AgCuSe (P4/nmm): theory against experiment

Density: calculated: r²SCAN 7.9 g/cm³; GGA-PBEsol 8.223 g/cm³; r²SCAN+rVV10 8.04 g/cm³ | lab: 7.91 g/cm³ (tetragonal)
Lattice constant c: calculated: GGA-PBEsol 6.112 Å | lab: 6.29 Å (eucairite)
Lattice constant a: calculated: GGA-PBEsol 4.068 Å | lab: 4.07 Å (eucairite)